Formula & Space group & Functional & Bulk modulus B$_{0}$ [GPa] \\
\hline
La$_{2}$NiZn & P2$_{1}$/m, No. 11 & r2SCAN meta-GGA & 37 \\
BaAg$_{3}$Al$_{2}$ & Cmcm, No. 63 & r2SCAN+rVV10 & 64 \\
Hf$_{2}$SiSe$_{2}$ & R$\bar{3}$m, No. 166 & r2SCAN+rVV10 & 49 \\
Zr4AlC2 & Cmcm & r2SCAN meta-GGA & 152 \\
SrBi$_{2}$Te$_{4}$ & R$\bar{3}$m, No. 166 & r2SCAN+rVV10 & 30 \\
Na$_{5}$Pd$_{2}$Tl$_{5}$ & R$\bar{3}$m, No. 166 & r2SCAN meta-GGA & 36 \\
Mg$_{7}$SiN$_{6}$ & Ibam, No. 72 & r2SCAN meta-GGA & 130 \\
Zr$_{4}$PbC$_{3}$ & R$\bar{3}$m, No. 166 & r2SCAN meta-GGA & 157 \\
Rb2InGe4As7 & P21/m & r2SCAN+rVV10 & 27 \\
LaAg$_{4}$Ga$_{2}$ & Cmmm, No. 65 & DFT (PBEsol) & 93 \\
Sc$_{3}$Mo$_{4}$ & I4/mmm, No. 139 & DFT (PBEsol) & 115 \\
Sr$_{3}$CaO$_{4}$ & Cmmm, No. 65 & r2SCAN+rVV10 & 101 \\
Sc$_{10}$Al$_{4}$O$_{3}$ & I4/mmm, No. 139 & r2SCAN meta-GGA & 95 \\
VSCl & I-4m2 & r2SCAN meta-GGA & 43 \\
InAl7As8 & F-43m & r2SCAN meta-GGA & 73 \\
Ra$_{2}$Ta$_{5}$O$_{9}$ & P4/mmm, No. 123 & r2SCAN meta-GGA & 200 \\
Hf$_{5}$NbN$_{6}$ & C2/m, No. 12 & r2SCAN meta-GGA & 284 \\
Co$_{9}$Ge$_{4}$B$_{2}$ & I$\bar{4}$2m, No. 121 & r2SCAN meta-GGA & 207 \\
YIr$_{2}$P & I4$_{1}$/amd, No. 141 & DFT (PBEsol) & 202 \\
BaMnTeO$_{6}$ & P312, No. 149 & r2SCAN+U & 103 \\
BiSc4Te3 & R-3m & r2SCAN meta-GGA & 65 \\
FeCo$_{6}$Al$_{5}$ & P$\bar{3}$m1, No. 164 & r2SCAN meta-GGA & 188 \\
Cd2SnGeAs4 & I-4 & r2SCAN+rVV10 & 61 \\
orthorhombic Fe$_{3}$B & - & r2SCAN meta-GGA & 210 \\